{"compound": "B2OS2", "space_group": "P-3m1", "system": "temperature: 300", "method": "Boltzmann equation in r²SCAN+rVV10", "mean width of the phonons, as a share of their frequency, in r2SCAN with dispersion forces at 300 K [%]": 1.1, "share of the lattice thermal conductivity that is tunnelling between modes at 300 K by the Boltzmann equation in r2SCAN [%]": 0.00}
{"compound": "Cs2Cd5SnSe8", "space_group": "P-42m", "method": "Boltzmann equation in r²SCAN+rVV10", "mean width of the phonons, as a share of their frequency, in r2SCAN with dispersion forces at 300 K [%]": 8.2}
{"compound": "Mo2CF2", "space_group": "P-3m1, trigonal", "system": "temperature: 300", "method": "Boltzmann equation in r²SCAN+D4", "mean width of the phonons, as a share of their frequency, in r2SCAN with dispersion forces at 300 K [%]": 1.9, "share of the lattice thermal conductivity that is tunnelling between modes at 300 K by the Boltzmann equation in r2SCAN [%]": 1.46}
{"compound": "CsSrAsSe4", "space_group": "P212121, orthorhombic", "method": "Boltzmann equation in r²SCAN+rVV10", "mean width of the phonons, as a share of their frequency, in r2SCAN with dispersion forces at 300 K [%]": 25.9}
{"compound": "ordered Hg0.25Cd0.75Se", "space_group": "P-4m2, tetragonal", "system": "temperature: 300", "method": "Boltzmann equation in r²SCAN+rVV10", "mean width of the phonons, as a share of their frequency, in r2SCAN with dispersion forces at 300 K [%]": 5.1, "share of the lattice thermal conductivity that is tunnelling between modes at 300 K by the Boltzmann equation in r2SCAN [%]": 11.29}
{"compound": "Cd3Zn5Br16", "space_group": "C2", "system": "temperature: 300", "method": "Boltzmann equation in r²SCAN+rVV10", "mean width of the phonons, as a share of their frequency, in r2SCAN with dispersion forces at 300 K [%]": 4.7, "share of the lattice thermal conductivity that is tunnelling between modes in r2SCAN with dispersion forces at 300 K [%]": 53}
{"compound": "LiAg3Si2O6", "space_group": "Pc, monoclinic", "method": "Boltzmann equation in r²SCAN+rVV10", "mean width of the phonons, as a share of their frequency, in r2SCAN with dispersion forces at 300 K [%]": 9.8}
{"compound": "TlHg3Cd3SnAs3Se12", "space_group": "R3, rhombohedral", "system": "temperature: 300", "method": "Boltzmann equation in r²SCAN+rVV10", "mean width of the phonons, as a share of their frequency, in r2SCAN with dispersion forces at 300 K [%]": 5.3, "share of the lattice thermal conductivity that is tunnelling between modes in r2SCAN with dispersion forces at 300 K [%]": 54}
{"compound": "Ca2Pr3As4Br", "space_group": "R-3m", "system": "temperature: 300", "method": "Boltzmann equation in r²SCAN+rVV10", "mean width of the phonons, as a share of their frequency, in r2SCAN with dispersion forces at 300 K [%]": 1.3, "share of the lattice thermal conductivity that is tunnelling between modes at 300 K by the Boltzmann equation in r2SCAN [%]": 3.96}
{"compound": "copper mercury gallium telluride (CuHg3GaTe5)", "space_group": "C2221, orthorhombic", "system": "temperature: 300", "method": "Boltzmann equation in r²SCAN+rVV10", "mean width of the phonons, as a share of their frequency, in r2SCAN with dispersion forces at 300 K [%]": 5.9, "share of the lattice thermal conductivity that is tunnelling between modes at 300 K by the Boltzmann equation in r2SCAN [%]": 16.80}
{"compound": "Cs2CdSiO4", "space_group": "C2221", "system": "temperature: 300", "method": "Boltzmann equation in r²SCAN+rVV10", "mean width of the phonons, as a share of their frequency, in r2SCAN with dispersion forces at 300 K [%]": 12.9}
{"compound": "Tl2In10SnGe2Te19", "space_group": "C2", "system": "temperature: 300", "method": "Boltzmann equation in r²SCAN+rVV10", "mean width of the phonons, as a share of their frequency, in r2SCAN with dispersion forces at 300 K [%]": 11.4}
{"compound": "cadmium zinc beryllium telluride (Cd4Zn3Be13Te20)", "space_group": "P-4m2, tetragonal", "system": "temperature: 300", "method": "Boltzmann equation in r²SCAN+rVV10", "mean width of the phonons, as a share of their frequency, in r2SCAN with dispersion forces at 300 K [%]": 1.1, "share of the lattice thermal conductivity that is tunnelling between modes at 300 K by the Boltzmann equation in r2SCAN [%]": 3.61}
{"compound": "potassium barium silver telluride (KBa6Ag3Te14)", "space_group": "P63/mcm, hexagonal", "system": "temperature: 300", "method": "Boltzmann equation in r²SCAN+rVV10", "mean width of the phonons, as a share of their frequency, in r2SCAN with dispersion forces at 300 K [%]": 3.6, "share of the lattice thermal conductivity that is tunnelling between modes in r2SCAN with dispersion forces at 300 K [%]": 29}
{"compound": "Zn2NI", "space_group": "Pbca", "system": "temperature: 300", "method": "Boltzmann equation in r²SCAN+rVV10", "mean width of the phonons, as a share of their frequency, in r2SCAN with dispersion forces at 300 K [%]": 7.0, "share of the lattice thermal conductivity that is tunnelling between modes in r2SCAN with dispersion forces at 300 K [%]": 35}
{"compound": "W2Si3As3S4", "space_group": "P-6, hexagonal", "system": "temperature: 300", "method": "Boltzmann equation in r²SCAN+D4", "mean width of the phonons, as a share of their frequency, in r2SCAN with dispersion forces at 300 K [%]": 0.2, "share of the lattice thermal conductivity that is tunnelling between modes at 300 K by the Boltzmann equation in r2SCAN [%]": 0.68}
{"compound": "Cs2HgGeSe4", "space_group": "C2/c, monoclinic", "system": "temperature: 300", "method": "Boltzmann equation in r²SCAN+rVV10", "mean width of the phonons, as a share of their frequency, in r2SCAN with dispersion forces at 300 K [%]": 8.1}
{"compound": "GaVO2(OH)2", "space_group": "C2/m, monoclinic", "system": "temperature: 300", "method": "Boltzmann equation in r²SCAN+rVV10", "mean width of the phonons, as a share of their frequency, in r2SCAN with dispersion forces at 300 K [%]": 1.1, "share of the lattice thermal conductivity that is tunnelling between modes at 300 K by the Boltzmann equation in r2SCAN [%]": 0.77}